1. amorphous InGaZnO$_4$, O atom (neighbours Zn at 1.87 Å (which has 4 O), Zn at 1.93 Å (5 O), Ga at 1.95 Å (5 O); 2.6 Å from the defect) at interstitial H (charge -1; as H on metal; nearest metals Ga at 1.8 Å, In at 1.9 Å, Ga at 2.7 Å, Zn at 3.0 Å and In at 3.1 Å): LAK ΔSCF on r2SCAN geometries (remark: not checked against measurements; a learned potential made the glass; usually not the lowest form at this charge; without the cell's charged background, about 0.2 eV higher per unit of positive charge) core-electron binding energy shift ΔCEBE of O 1s from the O mean in the defect-free film -0.56 eV